DFT results

* cubic VRu3 in Pm-3m, No. 221: HSE incompressibility 322 GPa
* orthorhombic In3BP4 in Amm2, No. 38: GGA-PBEsol incompressibility 75 GPa
* CaZnC2N4 in R-3m, 1 + 1 superlattice: PET-OMat-S (machine-learned potential) incompressibility 82 GPa
* hexagonal SrAl2P2 in P6_3/mmc, No. 194: PET-OMAD-S (machine-learned potential) incompressibility 65 GPa